Simulation summary

non-crystalline InGaZnO4 formed by cooling at 3 kelvin per picosecond, O atom (neighbours Zn at 1.99 Å (which has 4 O), Zn at 2.04 Å (4 O), Zn at 2.08 Å (5 O), In at 2.20 Å (6 O); 2.51 Å from the defect) at interstitial H (charge -1; as H on metal; nearest metals Zn at 1.6 Å, Zn at 1.9 Å, In at 2.5 Å, Zn at 2.7 Å and In at 2.8 Å) by r²SCAN ΔSCF (remark: not checked against measurements; a learned potential made the glass; usually not the lowest form at this charge; includes a lasting rearrangement of the glass; without the cell's charged background, about 0.2 eV higher per unit of positive charge) => XPS chemical shift ΔE_b of the O 1s level relative to its mean in the defect-free film -0.58 eV
a-InGaZnO (In:Ga:Zn = 5:1:6), O atom (of a hydroxyl; neighbours Zn at 2.05 Å (which has 4 O), In at 2.15 Å (4 O), Zn at 2.24 Å (5 O); H at 0.974 Å; 0.97 Å from the defect) at interstitial H (charge -1; as a hydroxyl; nearest metals Zn at 2.4 Å, Zn at 2.5 Å, In at 2.5 Å, Zn at 2.5 Å and In at 2.9 Å) by HSE06 ΔSCF on r²SCAN geometries (remark: a learned potential made the glass; metals trap two of the electrons, and in HSE06 such forms are almost never as stable as charge +1; includes a lasting rearrangement of the glass; without the cell's charged background, about 0.2 eV higher per unit of positive charge) => XPS chemical shift ΔE_b of the O 1s level relative to its mean in the defect-free film 2.04 eV
monoclinic ZrO2 (space group #14), platinum on the zirconium site, charge -2, atom: O with 1 Pt at 2.05 Å and 3 Zr at 2.15 to 2.23 Å, 2.1 Å from the defect by r²SCAN ΔSCF (remark: such values missed their lab check) => O 1s binding energy shift with respect to the corresponding site in the pristine bulk 0.08 eV, O 1s core-level binding energy shift relative to the average over O sites in the perfect crystal 0.30 eV, initial-state contribution to the O 1s core-level shift relative to the same site in the perfect crystal 0.21 eV, final-state term of the O 1s CLS (referenced to the equivalent site in the defect-free bulk) -0.13 eV
Si(001) with an overlayer of Si4O5N2, O atom (bonded to 3 Si at 1.74 to 1.80 Å; 0.1 Å from the defect's centre; 3.0 Å into the amorphous Si4O5N2 from the interface) at an N vacancy (charge +1; 3.0 Å into the amorphous Si4O5N2 from the interface) in a stack by r²SCAN ΔSCF on HSE06 geometries (remark: atoms' shifts narrowly missed their lab check; one small model of the interface; atoms move off their sites) => O 1s core-level shift with respect to the mean binding energy in the interior of a-Si4O5N2 without the defect 2.18 eV
non-crystalline SiO2 carrying 4.1 Si-CH3 terminations per nm² of surface, O atom (in a molecule with no bond to the surface; bonded to H and P; donating an H bond to O; one of 2 alike) of intact adsorbed BuPO3H2, surface coverage 0.69 nm⁻² by HSE06 ΔSCF on r²SCAN+rVV10 geometries (remark: not checked against measurements; one small patch, and a learned potential made the glass) => core-level O 1s binding-energy shift (relative to O bonded to H and P in gaseous BuPO3H2) -1.65 eV
nitrided SiO2 on the polar faces of 4H-SiC, O atom (bonded to 3 Si at 1.82 to 1.86 Å; 4.2 Å from the defect's centre; 1.0 Å into the amorphous SiO2 from the interface at the Si face (0001) of 4H-SiC) at an O vacancy (charge +2; 3.0 Å into the amorphous SiO2 from the interface at the Si face (0001) of 4H-SiC) in a stack by r²SCAN ΔSCF on HSE06 geometries (remark: atoms' shifts narrowly missed their lab check; one small model of the interface; not converged with the cell's size) => O 1s core-level shift relative to the same atom in the defect-free structure 2.63 eV
non-crystalline In-Zn oxide of metal composition In:Zn = 1:3, O atom (neighbours Zn at 1.94 Å (which has 4 O), Zn at 1.94 Å (3 O), Zn at 1.99 Å (4 O), In at 2.13 Å (5 O); 3.09 Å from the defect) at an O vacancy holding one H (charge -1; as H on metal; the missing O was bonded to 1 In and 3 Zn; nearest metals Zn at 1.5 Å, Zn at 1.8 Å, In at 2.0 Å, Zn at 2.5 Å and Zn at 3.1 Å) by HSE06 ΔSCF on r²SCAN geometries (remark: not checked against measurements; a learned potential made the glass; it may ionize in a larger cell; metals trap two of the electrons, and in HSE06 such forms are almost never as stable as charge +1; without the cell's charged background, about 0.2 eV higher per unit of positive charge) => XPS chemical shift ΔE_b of the O 1s level relative to its mean in the defect-free film 0.81 eV
wurtzite ZnO, defect pair of tin on the zinc site and indium on the zinc site, charge +1, atom: O with 2 Zn at 1.97 to 1.99 Å, 1 In at 2.12 Å and 1 Sn at 2.20 Å, 2.1 Å from the defect by PBEsol ΔSCF on r²SCAN geometries (remark: such values missed their lab check) => O 1s BE shift vs. pristine crystal 0.22 eV
amorphous In-Ga oxide (In:Ga = 1:5), O atom (of a hydroxyl; neighbours Ga at 1.83 Å (which has 4 O), Ga at 2.07 Å (5 O); H at 0.983 Å; 0.98 Å from the defect) at interstitial H (charge +1; as a hydroxyl; nearest metals Ga at 2.3 Å, Ga at 2.6 Å, Ga at 2.6 Å, Ga at 2.7 Å and Ga at 2.9 Å) by HSE06 ΔSCF on r²SCAN geometries (remark: a learned potential made the glass; without the cell's charged background, about 0.2 eV higher per unit of positive charge) => XPS chemical shift ΔE_b of the O 1s level relative to its mean in the defect-free film 1.06 eV
Si2N2O (space group Cmc21), F on O's site next to O on N's site, charge 0, atom: O with 2 Si at 1.65 to 1.66 Å, part of the defect by PBEsol ΔSCF on r²SCAN geometries (remark: such values missed their lab check) => O 1s BE shift vs. pristine crystal 0.51 eV
non-crystalline In-Ga oxide of metal composition In:Ga = 3:1, O atom (neighbours In at 2.12 Å (which has 5 O), In at 2.17 Å (6 O), In at 2.17 Å (5 O)), pristine, quenched model 3 by HSE06 ΔSCF on r²SCAN geometries (remark: not checked against measurements; a learned potential made the glass) => XPS chemical shift ΔE_b of the O 1s level relative to its mean in the defect-free film -0.05 eV
a-HfO2/ML-WSe2, O atom (bonded to 2 Hf at 1.93 to 1.99 Å with an angle of 109°; 0.0 Å from the defect's centre; 1.5 Å into the amorphous HfO2 from the interface) at an O dangling bond (backed by two Hf) (charge -1; 1.5 Å into the amorphous HfO2 from the interface) in a stack by PBEsol ΔSCF on HSE06+D3(BJ) geometries (remark: atoms' shifts narrowly missed their lab check; one small model of the interface) => O 1s core-level shift relative to the same atom in the defect-free structure -2.39 eV, initial-state O 1s binding energy shift relative to the same atom in the defect-free structure -1.69 eV, final-state term of ΔE_B(O 1s) relative to the same atom in the defect-free model -0.70 eV